Simulation summary

A sheet of Bi2Te2Se (two layers, turned 180°, Te over Te) was studied in DFT-HSE06, where its electron affinity χ equals 4.39 eV. A sheet of SnS2 was studied in PBE+D3(BJ), where its electron affinity χ equals 5.17 eV. A sheet of BiSbSeTe2 (two layers, turned 180°, Te over Sb) was studied in PBEsol+D3 (remark: doubtful), where its electron affinity χ equals 4.57 eV. A sheet of InS (two layers, parallel, S over S) was studied in PBE+D3(BJ), where its electron affinity χ equals 4.66 eV. A sheet of Sb2Se3 (two layers, parallel, Se over a deeper Se) was studied in PBE+D3(BJ), where its electron affinity χ equals 4.90 eV. Within rev-vdW-DF2, a sheet of MoTe2 (two layers, parallel, Te over Te) is found to have an electron affinity χ of 4.02 eV. A sheet of InGaS2 (two layers, parallel, S over a hollow) was studied in PBE+D3 (remark: doubtful), where its electron affinity χ equals 4.25 eV. A sheet of Bi2Se2Te (two layers, parallel, Se over Te) was studied in r2SCAN+D3(BJ), where its electron affinity χ equals 4.73 eV. Within DFT-HSE06, a sheet of InSe (two layers, parallel, Se over a hollow) is found to have an electron affinity χ of 4.30 eV. Within DFT (LDA), a sheet of Sb2SeTe2 (two layers, parallel, Se over Sb) (remark: doubtful) is found to have an electron affinity χ of 4.36 eV. A sheet of PtSSe (two layers, turned 180°, Se over Se) was studied in DFT (LDA) (remark: doubtful), where its electron affinity χ equals 5.44 eV. A sheet of ZrS2 (two layers, turned 180°, S over a deeper S) was studied in PBE+rVV10L, where its electron affinity χ equals 5.35 eV. A sheet of BiSbSe2Te (two layers, turned 180°, Se over Se) was studied in PBE+D3, where its electron affinity χ equals 4.67 eV. A sheet of NiClBr was studied in DFT-HSE06 (remark: doubtful), where its electron affinity χ equals 3.77 eV. Within PBE+D3, a sheet of ordered GaTe0.5Se0.5 (two layers, parallel, Se over a hollow) (remark: doubtful) is found to have an electron affinity χ of 3.65 eV. A sheet of LaLuGeI2 (two layers, turned 180°, I over Lu) was studied in PBEsol+D3(BJ) (remark: doubtful), where its electron affinity χ equals 4.37 eV.